Simulation summary

| Crystal | Symmetry | System | Theory | Average volume per atom [A^3/atom] |
|---|---|---|---|---|
| GeSiN2O | Cc | -1% uniaxial strain along [010] | BLYP | 13.4 |